{"formula": "ordered Hf0.4Zr0.6C", "sg": "C2/m", "case": "(100) face, 19.0 Å thick film", "xc": "r²SCAN", "D(E) averaged from about 0.2 eV below to about 0.2 eV above EF [states/eV per atom]": 0.291}
{"formula": "NpPd2Ge2", "sg": "I4/mmm", "case": "(100) surface, 8.2 Å film", "xc": "r²SCAN", "remark": "doubtful", "D(E) averaged from about 0.2 eV below to about 0.2 eV above EF [states/eV per atom]": 0.693}
{"formula": "Al4Zn4Mg5", "sg": "I4/m", "case": "(101) face, 11.3 Å thick film", "xc": "HSE06", "D(E) averaged from about 0.2 eV below to about 0.2 eV above EF [states/eV per atom]": 0.301}
{"formula": "La3Au4Sn2", "sg": "C2/m", "case": "(010) surface, 9.4 Å film", "xc": "r²SCAN", "D(E) averaged from about 0.2 eV below to about 0.2 eV above EF [states/eV per atom]": 0.469}